Computed values

LAK on r²SCAN geometries gives an O atom (bonded to 4 In; to 3 In without the defect; 3.56 Å from the defect) at an O vacancy (charge 0; the missing O was bonded to 2 In and 1 Zn; nearest metals In at 1.7 Å, In at 1.9 Å, Zn at 2.1 Å, In at 3.4 Å and In at 3.5 Å) in amorphous In-Ga-Zn oxide (In:Ga:Zn = 10:1:1) (remark: such values missed their lab check; a learned potential made the glass; it may ionize in a larger cell) a quadrupole coupling C_Q of ¹⁷O of 4.53 MHz.